Q: What does r2SCAN give for TiTa2Fe3 (space group P4/mmm)?
A: The elastic constant C11 is 317 GPa, the elastic constant C12 is 113 GPa, the elastic constant C13 is 110 GPa, the elastic constant C33 is 320 GPa, the elastic constant C44 is 79.6 GPa and the elastic constant C66 is 81.3 GPa.